Simulation summary

* InCuAgAu$_{2}$ (11$\bar{2}$0) surface (R3m, rhombohedral), 4.5 Å thin film: HSE06 computed bandgap energy 0.00 eV
* Sn$_{2}$NiLa$_{6}$ (111) surface (Fm$\bar{3}$m, cubic), 11.7 Å thin film: r2SCAN average DOS within approximately ±0.2 eV of the Fermi level 1.288 states/eV per atom
* TiTa3W2N6 (P3m1), neutral N vacancy (site 1 of 6), 48-atom cell: r2SCAN average nearest-neighbor outward relaxation at the defect site 0.039 angstrom, largest atomic shift in the host crystal 0.058 angstrom
* Mo$_{2}$CeCSi$_{2}$ (P4/mmm, tetragonal), gallium at the silicon position ($\mathrm{Ga_{Si}}$), 1 out of 8: PBEsol average DOS within approximately ±0.4 eV of the Fermi level 1.254 states/eV per atom
* AlSCl (P2$_{1}$/m, monoclinic), neutral aluminum-site vacancy ($\mathrm{V_{Al}}$), periodic cell with 48 atoms: rVV10 net spin magnetisation per cell 1 μB, maximum atom-resolved spin moment 0.323 μB
* VO (100) surface (P4/nmm, tetragonal), 9.8 Å thin film: HISS computed bandgap energy 0.00 eV
* CaSr$_{5}$O$_{6}$ (C2/m, monoclinic): r2SCAN formation energy -3.00 eV/atom
* Ga$_{2}$ZnSiAs$_{4}$ (I$\bar{4}$2m, tetragonal): SevenNet-0+D3(BJ) (machine-learned potential) formation energy -0.23 eV/atom
* Mo$_{4}$Hf$_{2}$CN$_{5}$ (C2, monoclinic), neutral carbon antisite on the nitrogen site ($\mathrm{C_{N}}$) (site 2 of 3), periodic cell with 36 atoms: r2SCAN average nearest-neighbor outward relaxation at the defect site -0.011 angstrom, largest atomic shift in the host crystal 0.037 angstrom
* Ti$_{2}$LaKO$_{6}$ (Imm2, orthorhombic), neutral lanthanum-site vacancy ($\mathrm{V_{La}}$), relative to the pure elements, supercell of 40 atoms: r2SCAN+rVV10 formation energy 12.79 eV
* Sn$_{2}$TiZrZn$_{2}$O$_{10}$ (Cm, monoclinic): SevenNet-0 (machine-learned potential) mean atomic volume 13.3 Å³ per atom
* GaIn$_{5}$P$_{2}$Sb$_{4}$ (P1, triclinic), cadmium at the indium position ($\mathrm{Cd_{In}}$) (site 3 of 5), 1 out of 10: r2SCAN substitution energy 0.67 eV
* Al$_{8}$Pt$_{2}$Rh$_{3}$Ir$_{3}$ (Fmm2, orthorhombic): r2SCAN average DOS within approximately ±0.4 eV of the Fermi level 0.257 states/eV per atom, mixing energy relative to Rh$_{3}$PtAl$_{4}$ and Ir$_{3}$PtAl$_{4}$ in the Pmmm structure 1.162 meV/atom
* CoRuMg$_{2}$Sb$_{2}$ (C2/c, monoclinic), neutral magnesium antisite on the cobalt site ($\mathrm{Mg_{Co}}$), periodic cell with 24 atoms: PBEsol+DMFT largest paramagnetic-state d-shell local moment at long times 0.363 μB, largest unscreened (instantaneous) d-shell local moment 1.390 μB
* SnGe$_{7}$Se$_{3}$Te$_{5}$ (Pm, monoclinic): r2SCAN computed largest energy gap near the Fermi level 0.265 eV, computed energy gap between occupied and unoccupied states 0.265 eV
* Pb$_{2}$SeS (P4/mmm, tetragonal), arsenic at the selenium position ($\mathrm{As_{Se}}$), (001)-oriented, in-plane biaxial strain of +0.75%, 1 of 8 sites doped: LDA (remark: doubtful: it includes the strain energy of another functional's geometry) substitution energy 1.50 eV
* GaNiFe$_{2}$ (100) surface (I4/mmm, tetragonal), 5.2 Å thin film: PBEsol+DMFT largest paramagnetic-state d-shell local moment at long times 2.417 μB, largest unscreened (instantaneous) d-shell local moment 2.651 μB
* Cd2Sn4Zn2O7N (P1), close pair: rVV10 (remark: doubtful: the reference from which the result counts may be unsound) defect–defect interaction energy (negative if attractive) 0.094 eV
* Nb$_{3}$TaN$_{4}$ (Amm2, orthorhombic): GAM computed energy gap between occupied and unoccupied states 0.000 eV
* BaIrNiSi2 (I-4m2): PBEsol (remark: without LO-TO splitting) top zone-centre optical mode 395 1/cm
* Fe5Co3B8 (Cm), Mo substituting for Fe (site 2 of 4), 1 in 10: r2SCAN (remark: doubtful: the cells may be in different spin or electronic states, so their differences needn't come from the stated change) average DOS within approximately ±0.4 eV of the Fermi level 0.560 states/eV per atom, spin polarization around the Fermi energy -34.01 %, net spin magnetisation per cell 18.83 μB, maximum atom-resolved spin moment 2.239 μB
* Cr$_{2}$Sr$_{3}$O$_{8}$ (R$\bar{3}$m, rhombohedral), neutral chromium-site vacancy ($\mathrm{V_{Cr}}$), periodic cell with 26 atoms: r2SCAN (remark: doubtful: the cell, or its vacuum, may be too small for this result) average nearest-neighbor outward relaxation at the defect site 0.284 angstrom, largest atomic shift in the host crystal 0.325 angstrom
* InSb$_{3}$S$_{6}$ (P2$_{1}$/m, monoclinic): PET-OMAD-S+D3(BJ) (machine-learned potential) formation energy -0.42 eV/atom
* NpOSe (P4/nmm, tetragonal): LDA+U (remark: doubtful) average DOS within approximately ±0.4 eV of the Fermi level 0.831 states/eV per atom, spin polarization around the Fermi energy 65.90 %